## Zr2As [P4/nmm]
r²SCAN+SOC results
density of states within about 0.4 eV of the Fermi level: 0.557 states/eV per atom

## Sn [Cmce]
LDA results
density of states within about 0.4 eV of the Fermi level: 0.552 states/eV per atom
highest zone-centre vibration of the computed cell: 123.4 cm⁻¹

## InPt2F8 [C2/m], +1% equibiaxial strain in (010)
HSE06 results
density of states within about 0.4 eV of the Fermi level: 0.161 states/eV per atom

## ZrTaN2 [P-62m]
rMS-RPBEl results
density of states within about 0.4 eV of the Fermi level: 0.508 states/eV per atom

## Zn6AuPdIr4 [I4/mmm], uniaxial strain ∥ [001]: +1%
HSEsol results
density of states within about 0.4 eV of the Fermi level: 0.277 states/eV per atom
energy relative to the unstrained cell: 0.682 meV/atom
uniaxial stress, positive in tension: 1.565 GPa

## B5N2SbPAs [Cm]
AM05 results
density of states within about 0.4 eV of the Fermi level: 0.059 states/eV per atom

## Cu5Au2Ag [Cmmm]
r²SCAN results
density of states within about 0.4 eV of the Fermi level: 0.267 states/eV per atom
highest zone-centre vibration of the computed cell: 210.8 cm⁻¹
energy of mixing from Au3Cu5 and Ag3Cu5 in the Cmmm structure: -18.77 meV/atom

## Pt4LaCa [C2/m]
vdW-DF2 results
density of states within about 0.4 eV of the Fermi level: 0.595 states/eV per atom

## SnMn3As [P-4m2]
PBEsol results
density of states within about 0.4 eV of the Fermi level: 0.703 states/eV per atom
highest zone-centre vibration of the computed cell: 318.3 cm⁻¹
largest spin moment on one atom: 3.406 μB

## B2 YIr [Pm-3m]
optB88-vdW results
density of states within about 0.4 eV of the Fermi level: 0.433 states/eV per atom

## Ir3Ti2Ca [P4/mmm]
LAK results
density of states within about 0.4 eV of the Fermi level: 0.488 states/eV per atom

## Y8Si5C [I-4], +2.4% equibiaxial strain in (001)
rMS-RPBEl results
density of states within about 0.4 eV of the Fermi level: 0.364 states/eV per atom
energy relative to the unstrained cell: 13.42 meV/atom
mean in-plane stress, positive in tension: 3.630 GPa

## Zn2CdCu3Te6 [P3m1]
TASK results
density of states within about 0.4 eV of the Fermi level: 0.474 states/eV per atom

## Zr2CO [P4mm], using the Zr2CN cell parameters
SCAN results
density of states within about 0.4 eV of the Fermi level: 0.303 states/eV per atom

## Ru2VZr [P4/mmm]
PBEsol+SOC results
density of states within about 0.4 eV of the Fermi level: 1.224 states/eV per atom
largest spin moment on one atom: 0.684 μB
largest orbital moment on one atom, in size: 0.012 μB

## Ga2HgPdLa [F222]
LDA results
density of states within about 0.4 eV of the Fermi level: 0.620 states/eV per atom

## Au4V3Nb5 [P1]
OFR2 results
density of states within about 0.4 eV of the Fermi level: 0.949 states/eV per atom

## In2AlMgSr2 [Cm]
AM05 results
density of states within about 0.4 eV of the Fermi level: 0.448 states/eV per atom
energy of mixing from Sr2MgIn3 and Sr2MgAl3 in the Cm structure: -4.925 meV/atom

## InCoO4 [P21/c]
PBEsol results
density of states within about 0.4 eV of the Fermi level: 0.506 states/eV per atom
spin polarisation near the Fermi level: -60.00 %
shear modulus (Hill average): 75.58 GPa
Young's modulus (Hill average): 189.1 GPa
largest spin moment on one atom: 0.994 μB
Poisson's ratio (Hill average): 0.251

## Ir2Hf2Ca [Fmmm]
AM05 results
density of states within about 0.4 eV of the Fermi level: 0.608 states/eV per atom

## NbRu2Zr3N6 [P3m1]
vdW-DF3-opt1 results
density of states within about 0.4 eV of the Fermi level: 0.255 states/eV per atom

## Sr2MgCu [Cmmm]
PBEsol results
density of states within about 0.4 eV of the Fermi level: 0.814 states/eV per atom
highest zone-centre vibration of the computed cell: 168.4 cm⁻¹

## ZnFe3 [R-3m]
PBEsol+SOC results
density of states within about 0.4 eV of the Fermi level: 0.958 states/eV per atom
largest spin moment on one atom: 2.459 μB
largest orbital moment on one atom, in size: 0.057 μB

## Sn4Ge3Pb3 [R3m]
PBEsol+SOC results
density of states within about 0.4 eV of the Fermi level: 0.171 states/eV per atom